According to r2SCAN+rVV10, an adsorbed Sn 5-mer on O-modified Mo(110) (2×1 adlayer, θ = 1/2, threefold-coordinated sites) (lowest-energy structure lying parallel to the surface) has a shortest Sn-Sn distance within the cluster of 2.98 Å, a shortest distance to a surface O atom of 2.16 Å, a net Bader charge on the cluster of 1.61 e, a net Hirshfeld spin moment on the cluster of 0.0 μB and an adhesion energy against the free cluster frozen in this shape (positive if bound) of 9.50 eV.
At the r2SCAN+rVV10 level, monolayer MoTe2 with an adsorbed Sn_4 cluster (lowest-energy structure lying parallel to the surface) shows a shortest Sn-Sn distance within the cluster of 2.84 Å, a shortest distance to a surface Te atom of 3.17 Å, a net Bader charge on the cluster of 0.14 e, a net Hirshfeld spin moment on the cluster of 0.0 μB and an adhesion energy against the free cluster frozen in this shape (positive if bound) of 1.05 eV.
According to r2SCAN+rVV10, Sn5 cluster adsorbed on clean ZrN(100) (minimum-energy piled-up or vertical arrangement) has a shortest Sn-Sn distance within the cluster of 2.82 Å, a shortest distance to a surface N atom of 2.26 Å, a net Bader charge on the cluster of -1.09 e, a net Hirshfeld spin moment on the cluster of 0.0 μB and an adhesion energy against the free cluster frozen in this shape (positive if bound) of 9.40 eV.